DFT results

We ran r2SCAN on the strontium iridium oxide Sr2Ir3O8 (R-3m) and found that its bulk modulus B_0 is 129 GPa.

We ran r²SCAN+rVV10 on PtC2O4N3H8Cl2 (P-1) and found that its magnetic moment is 0.0 μ_B/atom.

When ordered Ba1.875Ca0.125SnO4 (Cm) is calculated with r²SCANh, the magnetic moment is 0.0 μ_B/atom.

When ordered MnNiGe0.5Si0.5 (Pmn21) is calculated with r2SCAN, the average vacancy-set energy is 1.27 eV.

When the manganese tin telluride MnSn15Te16 (Im-3m) is calculated with r²SCAN+rVV10, the elastic shear modulus is 25 GPa and the Young's modulus E is 62 GPa.

We ran r2SCAN on sulfur in an interstitial position in strontium gadolinium oxide SrGd2O4 (Pnma) and found that its net cell magnetic moment change ΔM for one added S atom is 0.00 Bohr magnetons.

We ran r²SCAN+rVV10 on Zr5S2 (C2/c) and found that its elastic shear modulus is 48 GPa and its Young's modulus E is 128 GPa.

We ran r2SCAN on Rh4GeAs3 (Pm) and found that its γ (most stable face and termination) is 1.29 J/m² and its electron work function for the energetically most favorable surface orientation and termination is 5.04 eV.

When Sc6AsS5 (C2/m) is calculated with r2SCAN, the formation energy per atom is -2.0 eV atom⁻¹.

When Hg2BeTe3 (Cmc21) is calculated with derived from HSE06, and from the study of doping limits (r²SCAN+rVV10, against HSE06's band edges), the separation of the n-type and p-type Fermi-level pinning energies is 1.43 eV.

We ran r2SCAN on Sc6As2S (C2/m) and found that its formation energy per atom is -1.2 eV atom⁻¹.

When the iron aluminum silicide Fe14AlSi (P4/mmm) is calculated with r2SCAN, the mean atomic volume is 12 Å³ per atom.

When Sr2P2O7 (Pnma) is calculated with HSE06, the calculated energy band gap is 7.0 eV.

When the Pd-Cu compound Pd7Cu (Fm-3m) is calculated with r2SCAN, the bulk modulus B_0 is 180 GPa.

We ran r2SCAN on the (010) surface of tantalum molybdenum silicide Ta11MoSi24 (C2) and found that its specific surface energy is 2.4 J/m².

We ran the study of adsorption in HSE06+D4 (starting from r²SCAN's structures) on C49 hafnium digermanide(010) and found that its E_ads(S) from HSE06+D4 is -1.44 eV.